First-principles data

When neutral V_Sn (site 3 of 3) in Ba2Pt3AgSn4 (P-4m2, #115) (calculated in a cell of 30 atoms) is calculated with DFT (r2SCAN), the density of states within about 0.4 eV of the Fermi level is 0.477 states/eV per atom. We ran DFT-PBEsol on Y4GaAsS2 (P2/m, #10) and found that its density of states within about 0.4 eV of the Fermi level is 0.357 states/eV per atom. When a neutral Si-on-Rh antisite in YbRh2Si2 (I4/mmm) (25-atom cell) is calculated with hybrid DFT (HSE06), the density of states within about 0.4 eV of the Fermi level is 0.360 states/eV per atom. When Ni6PtGe4 (P3m1, #156) is calculated with r2SCAN+rVV10, the density of states within about 0.4 eV of the Fermi level is 0.553 states/eV per atom. We ran DFT (r2SCAN) on Mn_Cu in Ti3Cu2O (P4132, #213) (on 1 of 8 sublattice sites) (remark: doubtful: the cells may be in different spin or electronic states, so their differences needn't come from the stated change) and found that its density of states within about 0.4 eV of the Fermi level is 0.771 states/eV per atom. We ran DFT (r2SCAN) on S_P (site 2 of 3) in Y2RuNi3P4 (P-4m2, #115) (on 1 of 16 sublattice sites) and found that its density of states within about 0.4 eV of the Fermi level is 0.427 states/eV per atom. When Pb substituting for Zr in Zr2Ti3CrN6 (P-1) (1 in 4) is calculated with DFT-PBEsol, the density of states within about 0.4 eV of the Fermi level is 0.394 states/eV per atom, the spin polarisation near the Fermi level is -5.55 %, the net spin moment of the cell is 2.598 μB and the largest spin moment on one atom is 1.596 μB. When a neutral Co vacancy in TiNbMoCo (F-43m) (32-atom cell) is calculated with DFT (r2SCAN) (remark: doubtful), the density of states within about 0.4 eV of the Fermi level is 0.597 states/eV per atom, the spin polarisation near the Fermi level is 8.71 %, the net spin moment of the cell is 4.258 μB and the largest spin moment on one atom is 1.232 μB. We ran DFT-PBEsol on a neutral Ba vacancy in Ba4LaSn3O12 (Im-3m) (40-atom cell) and found that its density of states within about 0.4 eV of the Fermi level is 0.711 states/eV per atom. When Lu_Nb in A15 Nb3Ir (on 1 of 24 sublattice sites) is calculated with optB86b-vdW, the density of states within about 0.4 eV of the Fermi level is 0.753 states/eV per atom. We ran optB86b-vdW on neutral V_Pt in YScRhPt (P4mm, #99) (calculated in a cell of 32 atoms) and found that its density of states within about 0.4 eV of the Fermi level is 0.566 states/eV per atom. We ran DFT-PBEsol on a neutral Ag vacancy in SrAgAl6 (P4/mmm) (32-atom cell) and found that its density of states within about 0.4 eV of the Fermi level is 0.297 states/eV per atom. We ran DFT (r2SCAN) on Nb_Ta in TaIr (I41/amd, #141) (on 1 of 18 sublattice sites) and found that its density of states within about 0.4 eV of the Fermi level is 0.528 states/eV per atom. We ran DFT (r2SCAN) on Cd_Al (next to 1 Al) in Ca5Al4 (C2/m, #12) (on 1 of 16 sublattice sites) and found that its density of states within about 0.4 eV of the Fermi level is 0.679 states/eV per atom. When Bi replacing Al in L21 AlNbRu2 (1 in every 8 substituted) is calculated with DFT-PBEsol, the density of states within about 0.4 eV of the Fermi level is 0.529 states/eV per atom. When Sc3Ti2N4 (C2/m, #12) is calculated with hybrid DFT (HSE06), the density of states within about 0.4 eV of the Fermi level is 0.273 states/eV per atom. When Al_Sn in ordered Sn0.1Ge0.9 (I-4m2, #119) (on 1 of 5 sublattice sites) is calculated with DFT (r2SCAN), the density of states within about 0.4 eV of the Fermi level is 0.101 states/eV per atom. We ran AM05 on Mn substituting for V in VTa4NbC6 (P3m1) (1 in 4) and found that its density of states within about 0.4 eV of the Fermi level is 0.391 states/eV per atom, its spin polarisation near the Fermi level is 7.59 %, its net spin moment of the cell is 2.707 μB and its largest spin moment on one atom is 2.172 μB. We ran hybrid DFT (HSE06) on neutral V_Mo (site 2 of 2) in Ti4Mo3Al9 (P4/mmm, #123) (calculated in a cell of 32 atoms) and found that its density of states within about 0.4 eV of the Fermi level is 0.455 states/eV per atom. When P_N in ScZr4N4 (I4/m, #87) (on 1 of 16 sublattice sites) is calculated with rev-vdW-DF2, the density of states within about 0.4 eV of the Fermi level is 0.374 states/eV per atom. When neutral C_i in Pt3Ag (P-6m2, #187) (calculated in a cell of 36 atoms) is calculated with DFT (r2SCAN), the density of states within about 0.4 eV of the Fermi level is 0.910 states/eV per atom. When Nb_Pd in TiPd2 (I4/mmm, #139) (on 1 of 18 sublattice sites) is calculated with DFT-PBEsol, the density of states within about 0.4 eV of the Fermi level is 0.749 states/eV per atom. When WCr (Pm-3m, #221) is calculated with TPSS, the density of states within about 0.4 eV of the Fermi level is 0.539 states/eV per atom. We ran HSE12 on neutral Al_i in Al4NPAs2 (Pmm2, #25) (calculated in a cell of 32 atoms) and found that its density of states within about 0.4 eV of the Fermi level is 0.106 states/eV per atom. We ran PBEsol+SOC on UFeGa (P-62m) and found that its density of states within about 0.4 eV of the Fermi level is 1.747 states/eV per atom, its largest spin moment on one atom is 0.416 μB and its largest orbital moment on one atom, in size is 0.373 μB. We ran DFT-PBEsol on a neutral In vacancy (next to 3 S and 3 Te) in In2GeSTe2 (P3m1) (24-atom cell) and found that its density of states within about 0.4 eV of the Fermi level is 0.333 states/eV per atom. When neutral V_Ge (site 2 of 2) in dimagnesium germanide (P31m, #157) (calculated in a cell of 27 atoms) is calculated with HISS, the density of states within about 0.4 eV of the Fermi level is 0.215 states/eV per atom. We ran r2SCAN+SOC on Pd2Au5Ag (Pbam, #55) and found that its density of states within about 0.4 eV of the Fermi level is 0.331 states/eV per atom. We ran vdW-DF on AuAg5 (Pm) and found that its density of states within about 0.4 eV of the Fermi level is 0.274 states/eV per atom. When neutral V_Ta in ordered TaW4.5Mo0.5 (I4/mmm, #139) (calculated in a cell of 24 atoms) is calculated with hybrid DFT (HSE06), the density of states within about 0.4 eV of the Fermi level is 0.419 states/eV per atom. We ran optB88-vdW on Rh_Sn (6-fold site) in Pt2Sn3 (P63/mmc, #194) (16.7% Rh-doped) and found that its density of states within about 0.4 eV of the Fermi level is 0.552 states/eV per atom. When Sc5TeSe5 (P-1) is calculated with OFR2, the density of states within about 0.4 eV of the Fermi level is 0.491 states/eV per atom.